{"formula": "Cd2SSe", "sg": "No. 8", "xc": "rev-vdW-DF2", "V/N [Å3/atom]": 27.9}
{"formula": "Ca2AlTaO6", "sg": "No. 148", "xc": "HSE06", "V/N [Å3/atom]": 11.1}
{"formula": "SrCaTi2N4", "sg": "No. 99", "xc": "GW (G0W0 from r2SCAN)", "theoretical minimum direct energy gap [eV]": 1.979}
{"formula": "In3Ga2Tl2P7", "sg": "No. 160", "xc": "PBEsol", "ΔEf [eV/atom]": -0.11}
{"formula": "BaTa2O6", "sg": "P-31m", "case": "-1.5% biaxial strain in the (11-20) plane", "xc": "SevenNet-l3i5 (machine-learned potential)", "V/N [Å3/atom]": 15.8}
{"formula": "RbNaLi2Se2", "sg": "No. 99", "case": "lattice fixed to that of RbNaLi2S2", "xc": "LDA", "theoretical minimum direct energy gap [eV]": 2.287}
{"formula": "SnCSi", "sg": "No. 44", "case": "biaxially strained by +2.4% in the (001) plane", "xc": "LDA", "V/N [Å3/atom]": 16.8}
{"formula": "WV2S6", "sg": "No. 148", "xc": "HSE06", "N(E) within ~0.2 eV of EF [states/eV per atom]": 0.505}